Calculated properties

| formula | case | theory | remark | result |
|---|---|---|---|---|
| a layer of atomic O on the stepped Ru(10-15) surface | 4.9 O atoms/nm² | BEEF-vdW on rescaled rev-vdW-DF2 geometries | the same calculation in rev-vdW-DF2 missed its lab check on pure metals | per-O average adsorption energy relative to gaseous H2O minus gaseous H2, negative if exothermic -0.38 eV |
| reaction Cu(CH3N(CH3)CH2C(CH3)O)(dmap)* → Cu(dmap)* + CH3N(CH3)CH2C(CH3)O* on Al/Cu-terminated θ-CuAl2(101) | dmap: 1-dimethylamino-2-propoxide | r2SCAN+rVV10//rev-vdW-DF2 | the same calculation in rev-vdW-DF2 missed its lab check; a bond is so stretched that an adsorbate may be little more than its pieces | activation energy from the adsorbed reactant 0.26 eV |
| gas-phase dissociative ionization e⁻ + ZrCl3(dmae) → ZrCl2(dmae)⁺ + Cl + 2 e⁻ | dmae: 2-dimethylaminoethoxo | PBE0-D3(BJ)//ωB97X-D3(BJ) | not checked against measurements | thermochemical threshold at 0 K 10.54 eV |
| aqueous oxidation of the Si-Si bond of SiH-Si under the dimer of a nine-atom cage cut from Si(100) and capped with H (a cluster model of silicon) by peracetic acid | 3 further explicit waters, etchant at 1 mol/L, multistep oxidation | r2SCAN-D4/SMD//B3LYP-D4 | this method missed its lab check | free energy of the pre-reaction complex with respect to the isolated reactants at 25 °C 23.1 kJ/mol; ΔG(INT) vs. separated reactants (bond intact, 25 °C) 69.4 kJ/mol; ΔG‡ of TS2 measured from the separated reactants at 25 °C (Si–O formation with Si–Si and O–O scission) 65.4 kJ/mol; ΔG of the product complex vs. separated reactants (25 °C) -437.6 kJ/mol |